TiSn₂NbSe₈ (space group P3m1, No. 156), (0001)-plane biaxial strain: -1% by HSE06+D3(BJ) → N(E) within ~0.4 eV of E_F 0.190 states/eV per atom, ΔE vs. the undeformed cell 2.269 meV/atom, average of the two in-plane principal stresses (tension taken as positive) -1.671 GPa
HfSi₃C₄ (space group P4̄3m, No. 215), ordered Imm2 structure with 50% unlike-atom pairs by r²SCAN+rVV10 → atomic volume 11.6 Å^3/atom